Formula	Space group	Case	Method	Remark	Result
Ag2TiS3	P3	-	r2SCAN+rVV10	-	mean atomic volume 20 Å^3/atom
MgZnAl2As2Te2	No. 113	-	DFT-r2SCAN	-	crystal density 4.27 g/cm³; formation energy with respect to competing phases 81 meV per atom; cohesive energy per atom 3.22 eV atom⁻¹
BaPbSb2(PO4)4(P2O7)	No. 143	-	r2SCAN+rVV10	-	magnetization M 0.0 μB per atom
GaAsO4	P21/c	-	DFT-HSE06	-	theoretical band-gap energy 4.5 eV
BaMg2CdAl2Ge2O10F2	C2	carriers: electrons	HSE06 with spin-orbit coupling where it matters, at 300 K	-	n-type DOS effective mass m_d* at the HSE06 level 0.42 mₑ
Pt15TcS16	No. 12	-	r2SCANh	-	maximum on-site magnetic moment 2.06 μB; net magnetization 0.06 T
BAs	P63mc	(11-20) surface	DFT-r2SCAN	-	γ_surf 1.5 J m-2
LaCu5P3	No. 63	-	DFT-r2SCAN	-	mean atomic volume 15 Å^3/atom
Ti3Fe9Al4	No. 123	-	DFT-r2SCAN	-	mean atomic volume 13 Å^3/atom
TaVO3	No. 161	-	DFT-r2SCAN	-	bulk modulus B 200 GPa
zinc iodide	No. 43	-	r2SCAN+rVV10	-	bulk modulus B 10 GPa
SrSi4O9	No. 150	-	DFT-HSE06	-	theoretical minimum direct band gap 6.62 eV; theoretical band gap including spin-orbit coupling 6.62 eV
LiZnAsS4	I-4	-	r2SCAN+rVV10	-	formation enthalpy -0.6 eV atom⁻¹
BaLa3Sb2Te2	No. 123	-	r2SCAN+rVV10	-	magnetization M 0.0 μB per atom
Ca2BiSbO6	No. 146	-	DFT-r2SCAN	-	crystal density 5.99 g/cm³; formation energy with respect to competing phases 17 meV per atom; cohesive energy per atom 4.86 eV atom⁻¹
Y3N2F3	R-3m	-	DFT-r2SCAN	-	mean atomic volume 14 Å^3/atom
AgAlI4	No. 112	-	r2SCAN+rVV10	-	crystal density 4.55 g/cm³; formation energy with respect to competing phases -29 meV per atom; cohesive energy per atom 2.73 eV atom⁻¹
Ba6Sn7S20	C2/c	-	r2SCAN+rVV10	with most of the surface rearranged	crystal elongation from the Wulff construction 1.18; degree of flatness of the equilibrium particle shape 1.02; percentage of total facet area from the dominant form in the equilibrium morphology 20 %; Wulff-averaged surface energy 0.54 J m-2; formation energy of a 5-nanometer particle -1.160 eV atom⁻¹; sphericity of the Wulff shape 0.94
Ca6Dy4As6S3	C2/m	(151) surface	DFT-r2SCAN	4f levels left out	ionization energy 3.8 eV
TlHf2BTe2	P-3m1	-	r2SCAN+rVV10	-	crystal density 9.77 g/cm³; formation energy with respect to competing phases 136 meV per atom; cohesive energy per atom 5.17 eV atom⁻¹; density of states at the Fermi energy 0.45 per eV per atom
LaIrS3	No. 62	-	DFT-r2SCAN	-	shear modulus 47 GPa; Young's modulus (Y) 123 GPa
Ba2Ni2GeP	No. 12	(010)-oriented surface	DFT-r2SCAN	-	γ_surf 0.5 J m-2
ordered Cs0.5Rb0.5S2	No. 122	-	r2SCAN+rVV10	-	self-trapping energy E_ST of a hole 0.60 eV; position of the hole polaron level relative to the valence band edge 1.46 eV
BaMg5Ge3	Pnma	-	DFT-r2SCAN	-	theoretical band-gap energy 0.0 eV